Calculated properties

## asymmetric 48.6° grain boundary (2 -5 0)/(-14 -1 8) (Σ87) in fcc Rh
RPBE results
remark: not checked against measurements
GBE: 1.52 J m⁻²

## (3 3 10)[1-10] STGB in C11b MoSi2
GGA-PBEsol results
remark: not checked against measurements
grain boundary formation energy: 2.200 J m⁻²

## asymmetric 21.8° tilt grain boundary about [0001], (5 -8 3 0)/(1 -1 0 0) in hcp Ru
r²SCAN results
remark: not checked against measurements
GBE: 2.06 J m⁻²

## Σ53 (720)[001] symmetric tilt grain boundary in diamond-cubic Si
r²SCAN results
remark: not checked against measurements
grain boundary formation energy: 0.620 J m⁻²
BFV (boundary free volume per unit area): 0.11 Å

## fcc Al Σ17[1-10](334) symmetric tilt GB
r²SCAN results
remark: this method missed its lab check
GBE: 0.509 J m⁻²
area-normalized excess volume: 0.31 Å

## asymmetric 48.6° grain boundary (2 -5 0)/(-14 -1 8) (Σ87) in fluorite CoSi2
GGA-PBEsol results
remark: not checked against measurements
GBE: 1.32 J m⁻²

## asymmetric 61.9° grain boundary (1 -5 5)/(-7 -1 1) (Σ17) in fcc Cu
r²SCAN results
remark: not checked against measurements
GBE: 0.64 J m⁻²

## asymmetric 96° grain boundary (1 -13 4)/(-1 5 5) in C49 ZrSi2
r²SCAN results
remark: not checked against measurements
GBE: 0.97 J m⁻²

## Σ51 (551)[1-10] symmetric tilt grain boundary in CsCl-type NiAl
RPBE results
remark: not checked against measurements; may depend on the cell's size
grain boundary formation energy: 1.090 J m⁻²

## Σ5 (001) twist grain boundary in L12 Al3Sc
RPBE results
remark: not checked against measurements
grain boundary formation energy: 0.738 J m⁻²

## Σ73 (1 1 12)[1-10] symmetric tilt grain boundary in bcc Mo
RPBE results
remark: the same calculation in r2SCAN missed its lab check; may depend on the cell's size
grain boundary formation energy: 1.465 J m⁻²

## Σ53 (6-41)[11-2] symmetric tilt grain boundary in rock-salt TiN
RPBE results
remark: not checked against measurements
grain boundary formation energy: 2.038 J m⁻²

## (40-45) twin in TaN (WC prototype)
GGA-PBEsol results
remark: not checked against measurements; a lower structure may exist
grain boundary formation energy: 2.480 J m⁻²

## the (102) twin boundary in monoclinic HfO2
GGA-PBEsol results
remark: not checked against measurements
grain boundary formation energy: 1.009 J m⁻²

## CSL Σ5 symmetric tilt grain boundary on (310), tilt axis [001], in fcc Ir
r²SCAN results
remark: this method missed its lab check
grain boundary formation energy: 1.660 J m⁻²
BFV (boundary free volume per unit area): 0.40 Å

## (21-31) twin in MoP (WC prototype)
GGA-PBEsol results
remark: not checked against measurements
grain boundary formation energy: 1.573 J m⁻²